First-principles data

Q: What does r2SCAN give for RaReF<sub>6</sub> (R-3m)?
A: The electron density-of-states effective mass is 10 m_0, the effective density of states in the conduction band at 300 K is 8.2e+20 per cm³, the energy of the next same-spin conduction band above the lowest conduction band is 0.02 eV, the exchange splitting between the conduction band minima of the two spin channels is 1.78 eV, the hole mass is 35 m_0 and the effective hole mass for density of states calculations is 26 m_0.

Task: estimate the r²SCAN+rVV10 result for C<sub>14</sub>H<sub>15</sub>BrClN<sub>3</sub>O<sub>3</sub> (P-1).
Answer: electron density-of-states effective mass 7.1 m_0, effective density of states in the conduction band at 300 K 4.8e+20 per cm³, energy separation to the next conduction band 0.36 eV, hole mass 4.4 m_0, effective hole mass for density of states calculations 5.6 m_0 and hole effective density of states (Nv) at 300 K 3.3e+20 per cm³

Q: What does r²SCAN+U+rVV10 give for RbScVBr<sub>6</sub> (P-31c)?
A: The electron density-of-states effective mass is 10 m_0, the effective density of states in the conduction band at 300 K is 8.4e+20 per cm³, the energy of the next same-spin conduction band above the lowest conduction band is 0.00 eV, the exchange splitting between the conduction band minima of the two spin channels is 0.03 eV, the hole mass is 50 m_0 and the effective hole mass for density of states calculations is 16 m_0.

Q: What does r²SCAN+rVV10 give for C<sub>12</sub>H<sub>12</sub>NaO<sub>12</sub>Yb (C222<sub>1</sub>)?
A: The electron density-of-states effective mass is 20 m_0, the effective density of states in the conduction band at 300 K is 2.2e+21 per cm³, the energy of the next same-spin conduction band above the lowest conduction band is 0.00 eV, the exchange splitting between the conduction band minima of the two spin channels is 2.43 eV, the hole mass is 3.0 m_0 and the effective mass of holes within the layers is 2.0 m_0.

Q: What does r²SCAN+rVV10 give for Ca<sub>8</sub>As<sub>5</sub>I (I-4)?
A: The electron density-of-states effective mass is 6.1 m_0, the effective density of states in the conduction band at 300 K is 3.8e+20 per cm³, the energy separation to the next conduction band is 0.01 eV, the hole mass is 0.67 m_0, the effective hole mass for density of states calculations is 1.0 m_0 and the hole effective density of states (Nv) at 300 K is 2.6e+19 per cm³.

Q: What does r²SCAN+rVV10 give for K2PbCl4F2 (C2/m)?
A: The electron density-of-states effective mass is 0.75 m_0, the effective density of states in the conduction band at 300 K is 1.6e+19 per cm³, the energy separation to the next conduction band is 4.54 eV, the hole mass is 1.6 m_0, the effective hole mass for density of states calculations is 2.7 m_0 and the hole effective density of states (Nv) at 300 K is 1.1e+20 per cm³.

Q: What does r²SCAN+U give for AgFeCr<sub>2</sub>O<sub>8</sub> (P-3m1)?
A: The electron density-of-states effective mass is 2.4 m_0, the effective density of states in the conduction band at 300 K is 9.3e+19 per cm³, the energy of the next same-spin conduction band above the lowest conduction band is 0.00 eV, the exchange splitting between the conduction band minima of the two spin channels is 0.73 eV, the hole mass is 13 m_0 and the effective hole mass for density of states calculations is 24 m_0.

Q: What does r2SCAN give for Ag<sub>3</sub>IrO<sub>4</sub> (P4<sub>1</sub>22)?
A: The electron density-of-states effective mass is 4.7 m_0, the effective density of states in the conduction band at 300 K is 2.6e+20 per cm³, the energy of the next same-spin conduction band above the lowest conduction band is 0.02 eV, the hole mass is 6.7 m_0, the effective hole mass for density of states calculations is 12 m_0 and the hole effective density of states (Nv) at 300 K is 1e+21 per cm³.

Task: estimate the r²SCAN+U result for Sr<sub>2</sub>V<sub>3</sub>O<sub>8</sub>(OH) (P2<sub>1</sub>/m).
Answer: electron density-of-states effective mass 10 m_0, effective density of states in the conduction band at 300 K 8.2e+20 per cm³, energy of the next same-spin conduction band above the lowest conduction band 0.47 eV, effective hole mass for density of states calculations 22 m_0, hole effective density of states (Nv) at 300 K 2.6e+21 per cm³ and spacing between the uppermost valence band and the next one of like spin 0.15 eV

Q: What does r²SCAN+rVV10 give for Ra<sub>2</sub>BrCl<sub>3</sub> (P-4m2)?
A: The electron density-of-states effective mass is 0.36 m_0, the effective density of states in the conduction band at 300 K is 5.5e+18 per cm³, the energy separation to the next conduction band is 0.49 eV, the hole mass is 2.0 m_0, the effective hole mass for density of states calculations is 13 m_0 and the hole effective density of states (Nv) at 300 K is 1.2e+21 per cm³.

Q: What does r²SCAN+rVV10 give for BaSi<sub>2</sub>S<sub>5</sub> (Fd-3m)?
A: The electron density-of-states effective mass is 0.48 m_0, the effective density of states in the conduction band at 300 K is 8.4e+18 per cm³, the energy separation to the next conduction band is 0.37 eV, the hole mass is 1.5 m_0, the effective hole mass for density of states calculations is 4.3 m_0 and the hole effective density of states (Nv) at 300 K is 2.3e+20 per cm³.

Q: What does r2SCAN give for Ba3(PSe4)(PO4) (P-1)?
A: The electron density-of-states effective mass is 0.93 m_0, the effective density of states in the conduction band at 300 K is 2.2e+19 per cm³, the energy separation to the next conduction band is 0.45 eV, the hole mass is 0.98 m_0, the effective hole mass for density of states calculations is 1.6 m_0 and the hole effective density of states (Nv) at 300 K is 5.3e+19 per cm³.

Q: What does r²SCAN+rVV10 give for RbTlAl2Br8 (R-3)?
A: The electron density-of-states effective mass is 0.51 m_0, the effective density of states in the conduction band at 300 K is 9e+18 per cm³, the energy separation to the next conduction band is 0.70 eV, the hole mass is 2.7 m_0, the effective hole mass for density of states calculations is 6.8 m_0 and the hole effective density of states (Nv) at 300 K is 4.4e+20 per cm³.

Q: What does r²SCAN+U give for Cs<sub>2</sub>SrV<sub>3</sub>F<sub>12</sub> (C2/m)?
A: The electron density-of-states effective mass is 7.5 m_0, the effective density of states in the conduction band at 300 K is 5.2e+20 per cm³, the energy of the next same-spin conduction band above the lowest conduction band is 0.00 eV, the exchange splitting between the conduction band minima of the two spin channels is 1.80 eV, the hole mass is 8.6 m_0 and the effective hole mass for density of states calculations is 7.1 m_0.

Q: What does r²SCAN+rVV10 give for CsRb<sub>2</sub>CuCl<sub>5</sub> (Ibam)?
A: The electron density-of-states effective mass is 14 m_0, the effective density of states in the conduction band at 300 K is 1.3e+21 per cm³, the energy of the next same-spin conduction band above the lowest conduction band is 0.00 eV, the exchange splitting between the conduction band minima of the two spin channels is 4.34 eV, the hole mass is 4.5 m_0 and the effective hole mass for density of states calculations is 3.1 m_0.

Task: estimate the r2SCAN result for Rb<sub>2</sub>KEuF<sub>6</sub> (P2<sub>1</sub>/c).
Answer: electron density-of-states effective mass 27 m_0, effective density of states in the conduction band at 300 K 3.6e+21 per cm³, energy of the next same-spin conduction band above the lowest conduction band 0.00 eV, exchange splitting between the conduction band minima of the two spin channels 3.73 eV, effective hole mass for density of states calculations 33 m_0 and hole effective density of states (Nv) at 300 K 4.7e+21 per cm³

Task: estimate the r²SCAN+rVV10 result for C<sub>11</sub>H<sub>12</sub>O<sub>3</sub> (P2<sub>1</sub>).
Answer: electron density-of-states effective mass 16 m_0, effective density of states in the conduction band at 300 K 1.6e+21 per cm³, energy separation to the next conduction band 0.00 eV, hole mass 20 m_0, effective hole mass for density of states calculations 17 m_0 and hole effective density of states (Nv) at 300 K 1.7e+21 per cm³

Task: estimate the r2SCAN result for CsLiP<sub>2</sub>O<sub>6</sub> (Fdd2).
Answer: electron density-of-states effective mass 0.51 m_0, effective density of states in the conduction band at 300 K 9.1e+18 per cm³, energy separation to the next conduction band 1.23 eV, hole mass 38 m_0, effective hole mass for density of states calculations 14 m_0 and hole effective density of states (Nv) at 300 K 1.3e+21 per cm³

Q: What does r2SCAN give for TlAg<sub>2</sub>ScF<sub>6</sub> (R-3)?
A: The electron density-of-states effective mass is 1.6 m_0, the effective density of states in the conduction band at 300 K is 5e+19 per cm³, the energy separation to the next conduction band is 1.20 eV, the hole mass is 42 m_0, the effective hole mass for density of states calculations is 40 m_0 and the hole effective density of states (Nv) at 300 K is 6.3e+21 per cm³.

Task: estimate the r²SCAN+rVV10 result for MnIn<sub>2</sub>SeS<sub>3</sub> (P1).
Answer: electron density-of-states effective mass 0.28 m_0, effective density of states in the conduction band at 300 K 3.7e+18 per cm³, energy of the next same-spin conduction band above the lowest conduction band 0.78 eV, hole mass 1.6 m_0, effective hole mass for density of states calculations 2.5 m_0 and hole effective density of states (Nv) at 300 K 9.9e+19 per cm³

Task: estimate the r²SCAN+rVV10 result for Hg(IO<sub>3</sub>)<sub>2</sub> (P2<sub>1</sub>).
Answer: electron density-of-states effective mass 2.8 m_0, effective density of states in the conduction band at 300 K 1.2e+20 per cm³, energy separation to the next conduction band 0.34 eV, hole mass 2.3 m_0, effective hole mass for density of states calculations 2.4 m_0 and hole effective density of states (Nv) at 300 K 9.4e+19 per cm³

Q: What does r2SCAN give for NaBeAsO<sub>4</sub> (I-4)?
A: The electron density-of-states effective mass is 0.53 m_0, the effective density of states in the conduction band at 300 K is 9.6e+18 per cm³, the energy separation to the next conduction band is 3.59 eV, the hole mass is 3.0 m_0, the effective hole mass for density of states calculations is 7.9 m_0 and the hole effective density of states (Nv) at 300 K is 5.6e+20 per cm³.

Q: What does r²SCAN+rVV10 give for Nd<sub>4</sub>S<sub>3</sub>Br<sub>6</sub> (C2/c)?
A: The electron density-of-states effective mass is 3.4 m_0, the effective density of states in the conduction band at 300 K is 1.6e+20 per cm³, the energy separation to the next conduction band is 0.00 eV, the hole mass is 4.9 m_0, the effective hole mass for density of states calculations is 6.2 m_0 and the hole effective density of states (Nv) at 300 K is 3.8e+20 per cm³.

Q: What does r²SCAN+rVV10 give for KLi<sub>2</sub>SbI<sub>6</sub> (R-3)?
A: The electron density-of-states effective mass is 10 m_0, the effective density of states in the conduction band at 300 K is 8.5e+20 per cm³, the energy separation to the next conduction band is 0.01 eV, the hole mass is 2.3 m_0, the effective hole mass for density of states calculations is 9.5 m_0 and the hole effective density of states (Nv) at 300 K is 7.3e+20 per cm³.

Task: estimate the r2SCAN result for BaAsO3 (P1).
Answer: electron density-of-states effective mass 1.6 m_0, effective density of states in the conduction band at 300 K 4.9e+19 per cm³, energy separation to the next conduction band 1.11 eV, hole mass 4.3 m_0, effective hole mass for density of states calculations 12 m_0 and hole effective density of states (Nv) at 300 K 9.9e+20 per cm³

Q: What does r²SCAN+U give for CdCo(AsO<sub>4</sub>)(OH) (Pnma)?
A: The electron density-of-states effective mass is 0.36 m_0, the effective density of states in the conduction band at 300 K is 5.3e+18 per cm³, the energy of the next same-spin conduction band above the lowest conduction band is 1.65 eV, the hole mass is 3.5 m_0, the effective hole mass for density of states calculations is 7.4 m_0 and the hole effective density of states (Nv) at 300 K is 5e+20 per cm³.

Task: estimate the r²SCAN+rVV10 result for Sr2MnSnSe5 (Cmc21).
Answer: electron density-of-states effective mass 0.22 m_0, effective density of states in the conduction band at 300 K 2.6e+18 per cm³, energy of the next same-spin conduction band above the lowest conduction band 0.47 eV, hole mass 2.2 m_0, effective hole mass for density of states calculations 3.4 m_0 and hole effective density of states (Nv) at 300 K 1.6e+20 per cm³

Task: estimate the r²SCAN+U result for Ba<sub>4</sub>CaU<sub>3</sub>O<sub>12</sub> (C2/m).
Answer: electron density-of-states effective mass 4.7 m_0, effective density of states in the conduction band at 300 K 2.6e+20 per cm³, energy of the next same-spin conduction band above the lowest conduction band 0.00 eV, exchange splitting between the conduction band minima of the two spin channels 0.36 eV, hole mass 30 m_0 and effective hole mass for density of states calculations 9.1 m_0

Task: estimate the r²SCAN+U result for CrV<sub>2</sub>MoO<sub>6</sub> (R3).
Answer: electron density-of-states effective mass 29 m_0, effective density of states in the conduction band at 300 K 4e+21 per cm³, energy of the next same-spin conduction band above the lowest conduction band 0.20 eV, hole mass 4.6 m_0, effective hole mass for density of states calculations 6.0 m_0 and hole effective density of states (Nv) at 300 K 3.7e+20 per cm³

Task: estimate the r2SCAN result for KTm2Cu3Se5 (Cmcm).
Answer: electron density-of-states effective mass 0.61 m_0, effective density of states in the conduction band at 300 K 1.2e+19 per cm³, energy separation to the next conduction band 0.03 eV, hole mass 0.64 m_0, effective hole mass for density of states calculations 0.89 m_0 and hole effective density of states (Nv) at 300 K 2.1e+19 per cm³

Task: estimate the r²SCAN+rVV10 result for TlTbMgBr<sub>6</sub> (P-31c).
Answer: electron density-of-states effective mass 1.1 m_0, effective density of states in the conduction band at 300 K 2.7e+19 per cm³, energy separation to the next conduction band 0.03 eV, hole mass 0.87 m_0, effective hole mass for density of states calculations 0.83 m_0 and hole effective density of states (Nv) at 300 K 1.9e+19 per cm³

Q: What does r²SCAN+rVV10 give for C<sub>21</sub>H<sub>12</sub>ClN<sub>3</sub>O (P-1)?
A: The electron density-of-states effective mass is 11 m_0, the effective density of states in the conduction band at 300 K is 9.4e+20 per cm³, the energy separation to the next conduction band is 0.04 eV, the hole mass is 19 m_0, the effective hole mass for density of states calculations is 9.4 m_0 and the hole effective density of states (Nv) at 300 K is 7.3e+20 per cm³.